Computed values

## Pt<sub>5</sub>Ni<sub>21</sub>Ta<sub>5</sub>Te<sub>10</sub> (No. 79)
DFT (r2SCAN) results
crystal density: 10.36 g cm⁻³
formation energy with respect to competing phases: 14 meV atom⁻¹
atomization energy per atom: 4.95 eV/atom
DOS(E<sub>F</sub>): 0.47 per eV per atom

## Zn<sub>2</sub>La<sub>2</sub>O<sub>5</sub> (No. 62)
r2SCAN+U results
crystal density: 6.49 g cm⁻³
formation energy with respect to competing phases: 52 meV atom⁻¹

## Mg2Cd3Se5 (I-4m2)
r2SCAN+rVV10 results
crystal density: 4.73 g cm⁻³
formation energy with respect to competing phases: 12 meV atom⁻¹
atomization energy per atom: 3.13 eV/atom

## PbCa<sub>8</sub>Ba<sub>7</sub>O<sub>16</sub> (No. 6)
r2SCAN0 results
crystal density: 5.19 g cm⁻³
formation energy with respect to competing phases: 90 meV atom⁻¹